We ran r2SCAN on MgPt (P63/mmc) and found that its G is 33 GPa and its Young's modulus (Y) is 88 GPa.
When orthorhombic PbNi$_2$Pr$_2$ (No. 65) is calculated with r2SCAN, the G is 21 GPa and the Young's modulus (Y) is 57 GPa.